DFT-PBE predicts that HfSiC2 (space group P3m1) (-1.5% biaxial strain in the (11-20) plane) has a cell length a of 3.305 Å, a lattice parameter c of 10.87 Å, a density ρ of 7.351 g/cm³, a mean nearest-neighbor separation of 1.965 Å, a smallest first-neighbour distance of carbon of 1.841 Å and a maximum distance from C to its first-shell neighbors of 2.210 Å.

r²SCAN+rVV10 gives TaSnSe4 (space group P2/m) (remark: doubtful: it includes the strain energy of another functional's geometry) a formation energy per atom of -0.64 eV/atom.

DFT-PBEsol gives a two-dimensional structure of PtSe2 (-2.4% uniaxial strain in its plane, at right angles to a shortest lattice vector) a harmonic mean of the directional hole effective masses of 1.620 m_e, an E_strained − E_unstrained of 4.928 meV per atom and a 2D uniaxial stress σ (positive in tension) of -1.637 N/m.

DFT (r2SCAN) gives CrSbI (space group P-6m2) (on the lattice of WSbI) a density of electronic states g(E) within roughly 0.2 eV on either side of the Fermi level of 0.502 states/eV per atom, a spin polarization around the Fermi energy of 37.03 % and a largest single-site spin moment (m_max) of 3.684 μ_B.

SCAN predicts that CrRuAs2 (space group Pmc21) (remark: doubtful: it includes the strain energy of another functional's geometry) has a formation energy per atom of -0.37 eV/atom.

PET-OMat-S (machine-learned potential) predicts that InSb (space group Immm) has a formation energy per atom of 0.00 eV/atom. Measurements on InSb (zincblende, F-43m) find a formation enthalpy of -30.5 kJ/mol (300 K).

Buckingham (force field) predicts that anatase TiO2 (space group I41/amd) (-3% biaxial strain in the (100) plane, other dimensions held) has an E_strained − E_unstrained of 30.68 meV per atom and a direction-averaged in-plane stress σip (positive for tension) of -15.73 GPa.

r²SCAN+D3(BJ) gives AgCu3O2 (space group Cmce) (+2% biaxial strain in the (001) plane, other dimensions held) a harmonic mean of the directional hole effective masses of 0.607 m_e.